{"compound": "interstitial H at the Σ5 (310)[001] symmetric tilt grain boundary in diamond-cubic Si", "system": "most stable site, charge 0, one solute atom per 0.94 nm²", "method": "DFT (r2SCAN)", "shortest H-Si distance from the solute [Å]": 1.61, "Bader charge of the H solute [e]": -0.63, "Hirshfeld magnetic moment of the H solute [μB]": 0.02, "Voronoi volume of the H solute [Å³]": 19.0}